The C-Al pair (CO–AlZr) in monoclinic zirconia (P2_1/c) (charge +2, spin 1/2, on the O site with 3 Zr at a mean 2.09 Å, about C1 symmetry, nucleus: Zr with 7 O at 2.03 to 2.36 Å, 3.41 Å from the atom with the most spin) was studied in HSE06 (remark: the isotropic part is numerically unsure by about 3 MHz; the isotropic part lacks core polarization), where its principal ⁹¹Zr hyperfine value (smallest in size) equals -5.31 MHz, its principal ⁹¹Zr hyperfine value (middle in size) equals -5.56 MHz and its principal ⁹¹Zr hyperfine value (largest in size) equals -8.60 MHz.